With Boltzmann equation in r2SCAN+rVV10, we obtain for Cu₂ZnSiSeS₃ in Cm a coherence fraction κC/(κP + κC) at 300 K from r2SCAN BTE calculations of 1.55 %, a lattice thermal conductivity anisotropy ratio κ_max/κ_min at 300 K (BTE, r2SCAN) of 1.17, a lowest directional κL at 300 K (r2SCAN, phonon BTE) of 6.65 W/m·K, a mean phonon Γ/ω at 300 K (r2SCAN BTE) of 2.28 % and a direction-averaged lattice thermal conductivity κL at 300 K from dispersion-corrected r2SCAN of 7.07 W/m·K. Calculations on Zn₂Ge₃O₈ in P4₃32 with Boltzmann equation in r2SCAN yield a coherence fraction κC/(κP + κC) at 300 K from r2SCAN BTE calculations of 4.66 %, a lattice thermal conductivity anisotropy ratio κ_max/κ_min at 300 K (BTE, r2SCAN) of 1.00, a lowest directional κL at 300 K (r2SCAN, phonon BTE) of 10.96 W/m·K, a mean phonon Γ/ω at 300 K (r2SCAN BTE) of 1.44 % and an average lattice thermal conductivity at 300 K from the Boltzmann transport equation with r2SCAN of 10.96 W/m·K. With Boltzmann equation in r2SCAN+rVV10, we obtain for wurtzite magnesium selenide in P6₃mc a coherence fraction κC/(κP + κC) at 300 K from r2SCAN BTE calculations of 0.00 %, a lattice thermal conductivity anisotropy ratio κ_max/κ_min at 300 K (BTE, r2SCAN) of 1.18, a lowest directional κL at 300 K (r2SCAN, phonon BTE) of 21.99 W/m·K, a mean phonon Γ/ω at 300 K (r2SCAN BTE) of 0.70 % and a direction-averaged lattice thermal conductivity κL at 300 K from dispersion-corrected r2SCAN of 23.3 W/m·K. With Boltzmann equation in r2SCAN, we obtain for rocksalt strontium polonide a coherence fraction κC/(κP + κC) at 300 K from r2SCAN BTE calculations of 0.58 %, a lattice thermal conductivity anisotropy ratio κ_max/κ_min at 300 K (BTE, r2SCAN) of 1.00, a lowest directional κL at 300 K (r2SCAN, phonon BTE) of 6.29 W/m·K, a mean phonon Γ/ω at 300 K (r2SCAN BTE) of 1.25 %, an average lattice thermal conductivity at 300 K from the Boltzmann transport equation with r2SCAN of 6.29 W/m·K and an isotropically averaged lattice contribution to the thermal conductivity for a crystallite size of 50 nm at 300 K (DFT, r2SCAN) of 3.3 W/m·K. With Boltzmann equation in r2SCAN+rVV10, we obtain for CuIn₃Sb₂Te₂ in P-4m2 a coherence fraction κC/(κP + κC) at 300 K from r2SCAN BTE calculations of 1.07 %, a lattice thermal conductivity anisotropy ratio κ_max/κ_min at 300 K (BTE, r2SCAN) of 1.29, a lowest directional κL at 300 K (r2SCAN, phonon BTE) of 5.83 W/m·K, a mean phonon Γ/ω at 300 K (r2SCAN BTE) of 1.36 % and a direction-averaged lattice thermal conductivity κL at 300 K from dispersion-corrected r2SCAN of 7 W/m·K. With Boltzmann equation in r2SCAN+rVV10, we obtain for Cu2HgSiTe4 in I-42m a coherence fraction κC/(κP + κC) at 300 K from r2SCAN BTE calculations of 3.25 %, a lattice thermal conductivity anisotropy ratio κ_max/κ_min at 300 K (BTE, r2SCAN) of 1.30, a lowest directional κL at 300 K (r2SCAN, phonon BTE) of 2.16 W/m·K, a mean phonon Γ/ω at 300 K (r2SCAN BTE) of 2.13 % and a direction-averaged lattice thermal conductivity κL at 300 K from dispersion-corrected r2SCAN of 2.59 W/m·K. With Boltzmann equation in r2SCAN, we obtain for Sr₃Al₃N₅ in P-1 a coherence fraction κC/(κP + κC) at 300 K from r2SCAN BTE calculations of 6.75 %, a lattice thermal conductivity anisotropy ratio κ_max/κ_min at 300 K (BTE, r2SCAN) of 1.36, a smallest principal value of the lattice thermal conductivity tensor at 300 K calculated with the r²SCAN functional of 4.74 W/m·K, a mean phonon Γ/ω at 300 K (r2SCAN BTE) of 1.34 % and an average lattice thermal conductivity at 300 K from the Boltzmann transport equation with r2SCAN of 5.39 W/m·K. With Boltzmann equation in r2SCAN, we obtain for zincblende gallium(III) arsenide in F-43m a coherence fraction κC/(κP + κC) at 300 K from r2SCAN BTE calculations of 0.28 %, a lattice thermal conductivity anisotropy ratio κ_max/κ_min at 300 K (BTE, r2SCAN) of 1.00, a smallest principal value of the lattice thermal conductivity tensor at 300 K calculated with the r²SCAN functional of 44.3 W/m·K, a mean phonon Γ/ω at 300 K (r2SCAN BTE) of 0.47 % and an average lattice thermal conductivity at 300 K from the Boltzmann transport equation with r2SCAN of 44.31 W/m·K. Experiment gives it a thermal conductivity of 46 W/(m K) (typical value). Calculations on InGa₂AlO₆ in C2/c with Boltzmann equation in r2SCAN yield a coherence fraction κC/(κP + κC) at 300 K from r2SCAN BTE calculations of 2.68 %, a lattice thermal conductivity anisotropy ratio κ_max/κ_min at 300 K (BTE, r2SCAN) of 1.61, a lowest directional κL at 300 K (r2SCAN, phonon BTE) of 10.38 W/m·K, a mean phonon Γ/ω at 300 K (r2SCAN BTE) of 1.17 % and an average lattice thermal conductivity at 300 K (r2SCAN) of 13.2 W/m·K. Calculations on magnesium scandium sulfide thiospinel with Boltzmann equation in r2SCAN yield a coherence fraction κC/(κP + κC) at 300 K from r2SCAN BTE calculations of 4.43 %, a lattice thermal conductivity anisotropy ratio κ_max/κ_min at 300 K (BTE, r2SCAN) of 1.00, a lowest directional κL at 300 K (r2SCAN, phonon BTE) of 10.37 W/m·K, a mean phonon Γ/ω at 300 K (r2SCAN BTE) of 1.10 % and an average lattice thermal conductivity at 300 K (r2SCAN) of 10.4 W/m·K. With Boltzmann equation in r2SCAN+rVV10, we obtain for chalcopyrite lithium indium ditelluride a coherence fraction κC/(κP + κC) at 300 K from r2SCAN BTE calculations of 1.54 %, a lattice thermal conductivity anisotropy ratio κ_max/κ_min at 300 K (BTE, r2SCAN) of 1.33, a lowest directional κL at 300 K (r2SCAN, phonon BTE) of 3.99 W/m·K, a mean phonon Γ/ω at 300 K (r2SCAN BTE) of 1.32 % and an average lattice thermal conductivity at 300 K from the Boltzmann transport equation with r2SCAN of 4.43 W/m·K. With Boltzmann equation in r2SCAN+rVV10, we obtain for Ca₄Al₂Si₂O₁₁ in C2 a coherence fraction κC/(κP + κC) at 300 K from r2SCAN BTE calculations of 24.26 %, a lattice thermal conductivity anisotropy ratio κ_max/κ_min at 300 K (BTE, r2SCAN) of 1.21, a lowest directional κL at 300 K (r2SCAN, phonon BTE) of 3.35 W/m·K, a mean phonon Γ/ω at 300 K (r2SCAN BTE) of 2.72 % and a direction-averaged lattice thermal conductivity κL at 300 K from dispersion-corrected r2SCAN of 3.7 W/m·K. Calculations on γ-magnesium orthogermanate with Boltzmann equation in r2SCAN yield a coherence fraction κC/(κP + κC) at 300 K from r2SCAN BTE calculations of 2.00 %, a lattice thermal conductivity anisotropy ratio κ_max/κ_min at 300 K (BTE, r2SCAN) of 1.00, a lowest directional κL at 300 K (r2SCAN, phonon BTE) of 34.30 W/m·K, a mean phonon Γ/ω at 300 K (r2SCAN BTE) of 0.75 %, an average lattice thermal conductivity at 300 K from the Boltzmann transport equation with r2SCAN of 34.30 W/m·K and an isotropically averaged lattice contribution to the thermal conductivity for a crystallite size of 20 nm at 300 K (DFT, r2SCAN) of 9.18 W/m·K. Calculations on Ba2YGaTe5 in Cmc21 with Boltzmann equation in r2SCAN+rVV10 yield a coherence fraction κC/(κP + κC) at 300 K from r2SCAN BTE calculations of 7.73 %, a lattice thermal conductivity anisotropy ratio κ_max/κ_min at 300 K (BTE, r2SCAN) of 4.06, a lowest directional κL at 300 K (r2SCAN, phonon BTE) of 0.64 W/m·K, a mean phonon Γ/ω at 300 K (r2SCAN BTE) of 1.56 %, an average lattice thermal conductivity at 300 K from the Boltzmann transport equation with r2SCAN of 1.38 W/m·K and an orientationally averaged lattice contribution to the thermal conductivity for a crystallite size of 50 nm at 300 K (vdW-corrected r2SCAN) of 0.900 W/m·K. With Boltzmann equation in r2SCAN, we obtain for Ca₂HoTaO₆ in P2₁/c a coherence fraction κC/(κP + κC) at 300 K from r2SCAN BTE calculations of 17.64 %, a lattice thermal conductivity anisotropy ratio κ_max/κ_min at 300 K (BTE, r2SCAN) of 1.14, a lowest directional κL at 300 K (r2SCAN, phonon BTE) of 2.99 W/m·K, a mean phonon Γ/ω at 300 K (r2SCAN BTE) of 3.16 % and an average lattice thermal conductivity at 300 K (r2SCAN) of 3.13 W/m·K. Calculations on Cu2InAlSeS3 in P1 with Boltzmann equation in r2SCAN yield a coherence fraction κC/(κP + κC) at 300 K from r2SCAN BTE calculations of 1.83 %, a lattice thermal conductivity anisotropy ratio κ_max/κ_min at 300 K (BTE, r2SCAN) of 1.12, a lowest directional κL at 300 K (r2SCAN, phonon BTE) of 5.28 W/m·K, a mean phonon Γ/ω at 300 K (r2SCAN BTE) of 3.44 % and an average lattice thermal conductivity at 300 K from the Boltzmann transport equation with r2SCAN of 5.58 W/m·K. With Boltzmann equation in r2SCAN+rVV10, we obtain for InGaAsP in R3m a coherence fraction κC/(κP + κC) at 300 K from r2SCAN BTE calculations of 0.43 %, a lattice thermal conductivity anisotropy ratio κ_max/κ_min at 300 K (BTE, r2SCAN) of 1.11, a lowest directional κL at 300 K (r2SCAN, phonon BTE) of 20.28 W/m·K, a mean phonon Γ/ω at 300 K (r2SCAN BTE) of 1.01 % and an average lattice thermal conductivity at 300 K from the Boltzmann transport equation with r2SCAN of 21.77 W/m·K. With Boltzmann equation in r2SCAN, we obtain for InGaAl₂O₆ in C2/c a coherence fraction κC/(κP + κC) at 300 K from r2SCAN BTE calculations of 8.20 %, a lattice thermal conductivity anisotropy ratio κ_max/κ_min at 300 K (BTE, r2SCAN) of 1.43, a lowest directional κL at 300 K (r2SCAN, phonon BTE) of 5.40 W/m·K, a mean phonon Γ/ω at 300 K (r2SCAN BTE) of 2.38 %, an average lattice thermal conductivity at 300 K from the Boltzmann transport equation with r2SCAN of 6.31 W/m·K and an isotropically averaged lattice contribution to the thermal conductivity for a crystallite size of 20 nm at 300 K (DFT, r2SCAN) of 2.7 W/m·K. With Boltzmann equation in r2SCAN, we obtain for zincblende aluminium arsenide a coherence fraction κC/(κP + κC) at 300 K from r2SCAN BTE calculations of 0.00 %, a lattice thermal conductivity anisotropy ratio κ_max/κ_min at 300 K (BTE, r2SCAN) of 1.00, a lowest directional κL at 300 K (r2SCAN, phonon BTE) of 101.92 W/m·K, a mean phonon Γ/ω at 300 K (r2SCAN BTE) of 0.30 % and an average lattice thermal conductivity at 300 K (r2SCAN) of 101.9 W/m·K. Measurements on it find a thermal conductivity of 84 W/(m K) (bulk, approximate value). Calculations on Ge₄Te₃Se in R3m with Boltzmann equation in r2SCAN+rVV10 yield a coherence fraction κC/(κP + κC) at 300 K from r2SCAN BTE calculations of 7.00 %, a lattice thermal conductivity anisotropy ratio κ_max/κ_min at 300 K (BTE, r2SCAN) of 1.28, a lowest directional κL at 300 K (r2SCAN, phonon BTE) of 1.97 W/m·K, a mean phonon Γ/ω at 300 K (r2SCAN BTE) of 2.00 % and an average lattice thermal conductivity at 300 K from the Boltzmann transport equation with r2SCAN of 2.34 W/m·K. With Boltzmann equation in r2SCAN, we obtain for Li₈GeO₆ in P6₃cm a coherence fraction κC/(κP + κC) at 300 K from r2SCAN BTE calculations of 10.71 %, a lattice thermal conductivity anisotropy ratio κ_max/κ_min at 300 K (BTE, r2SCAN) of 1.06, a lowest directional κL at 300 K (r2SCAN, phonon BTE) of 7.24 W/m·K, a mean phonon Γ/ω at 300 K (r2SCAN BTE) of 2.40 % and an average lattice thermal conductivity at 300 K (r2SCAN) of 7.51 W/m·K. With Boltzmann equation in r2SCAN, we obtain for SrLa₂Te₄ in I-42d a coherence fraction κC/(κP + κC) at 300 K from r2SCAN BTE calculations of 17.34 %, a lattice thermal conductivity anisotropy κ_max/κ_min at 300 K (r2SCAN) of 1.03, a smallest principal value of the lattice thermal conductivity tensor at 300 K calculated with the r²SCAN functional of 1.02 W/m·K, an average frequency-normalised phonon broadening at 300 K at the r2SCAN level of 1.9 % and an average lattice thermal conductivity at 300 K from the Boltzmann transport equation with r2SCAN of 1.03 W/m·K. With Boltzmann equation in r2SCAN+rVV10, we obtain for Li₂InAlTe₄ in I-4 a coherence fraction κC/(κP + κC) at 300 K from r2SCAN BTE calculations of 1.22 %, a lattice thermal conductivity anisotropy ratio κ_max/κ_min at 300 K (BTE, r2SCAN) of 1.34, a lowest directional κL at 300 K (r2SCAN, phonon BTE) of 3.98 W/m·K, a mean phonon Γ/ω at 300 K (r2SCAN BTE) of 1.18 % and an average lattice thermal conductivity at 300 K from the Boltzmann transport equation with r2SCAN of 4.43 W/m·K. With Boltzmann equation in r2SCAN, we obtain for Cs2Cd2S3 in C2/m a coherence fraction κC/(κP + κC) at 300 K from r2SCAN BTE calculations of 20.11 %, a lattice thermal conductivity anisotropy ratio κ_max/κ_min at 300 K (BTE, r2SCAN) of 2.00, a lowest directional κL at 300 K (r2SCAN, phonon BTE) of 0.39 W/m·K, a mean phonon Γ/ω at 300 K (r2SCAN BTE) of 7.69 % and an average lattice thermal conductivity at 300 K (r2SCAN) of 0.559 W/m·K.